Calculated properties

Task: estimate the r²SCAN+rVV10 result for SrTe3 (Pm-3n) (remark: the magnetic order is undecided).
Answer: net magnetic moment μ 0.00 μ_B/atom

Task: estimate the r²SCAN+rVV10 result for AgKTe (Cmcm).
Answer: net magnetic moment μ 0.00 μ_B/atom

Task: estimate the r²SCAN+rVV10 result for B4C4Li3 (P-6m2).
Answer: net magnetic moment μ 0.00 μ_B/atom

Q: What does DFT-r2SCAN give for BaO3Pa (Pm-3m)?
A: The net magnetic moment μ is 0.00 μ_B/atom.

Task: estimate the r²SCAN+rVV10 result for ClCr2ISe2 (Pmm2) (remark: the magnetic order is undecided).
Answer: net magnetic moment μ 1.00 μ_B/atom

Q: What does DFT-r2SCAN give for BCaNaO3 (C2/c)?
A: The net magnetic moment μ is 0.00 μ_B/atom.

Q: What does DFT-r2SCAN give for Sn3F8 (tritin octafluoride) (C2/m)?
A: The net magnetic moment μ is 0.00 μ_B/atom.

Task: estimate the DFT-PBE result for In4MgPt4 (R-3m).
Answer: net magnetic moment μ 0.00 μ_B/atom

Q: What does r²SCAN+rVV10 give for Bi2LiSb (P4/mmm)?
A: The net magnetic moment μ is 0.00 μ_B/atom.

Q: What does DFT-r2SCAN give for B2C2Y (Pbam)?
A: The net magnetic moment μ is 0.00 μ_B/atom.

Q: What does DFT-r2SCAN give for B16Ba7O31 (C2)?
A: The net magnetic moment μ is 0.00 μ_B/atom.

Task: estimate the DFT-r2SCAN result for AlMoSi (P3212).
Answer: net magnetic moment μ 0.00 μ_B/atom

Task: estimate the r²SCAN+rVV10 result for ClK2LiO (P4/mmm).
Answer: net magnetic moment μ 0.00 μ_B/atom

Q: What does DFT-r2SCAN give for CaNaSbTe3 (Imm2)?
A: The net magnetic moment μ is 0.00 μ_B/atom.

Task: estimate the DFT-r2SCAN result for BeLa (P63/mmc).
Answer: net magnetic moment μ 0.00 μ_B/atom

Q: What does r²SCAN+rVV10 give for AuF6Hg2Nb (P-31m)?
A: The net magnetic moment μ is 0.00 μ_B/atom.

Task: estimate the DFT-r2SCAN result for Ba3TeO6 (barium orthotellurate) (R-3).
Answer: net magnetic moment μ 0.00 μ_B/atom

Task: estimate the rev-vdW-DF2 result for BrPS (Pbcm).
Answer: net magnetic moment μ 0.00 μ_B/atom

Q: What does r²SCAN+rVV10 give for AlAs2Li2Na (I-42d)?
A: The net magnetic moment μ is 0.00 μ_B/atom.

Task: estimate the DFT-r2SCAN result for CaCu2H5 (Cmmm).
Answer: net magnetic moment μ 0.00 μ_B/atom

Task: estimate the r²SCAN+rVV10 result for RbAgHgS2 (Cmme).
Answer: net magnetic moment μ 0.00 μ_B/atom

Task: estimate the r²SCAN+rVV10 result for BrClTl2 (Fm-3m).
Answer: net magnetic moment μ 0.00 μ_B/atom

Q: What does DFT-r2SCAN give for TcRu2 (P63/mmc)?
A: The net magnetic moment μ is 0.00 μ_B/atom.

Task: estimate the DFT-r2SCAN result for Ca3Al2Ge4O14 (P321).
Answer: net magnetic moment μ 0.00 μ_B/atom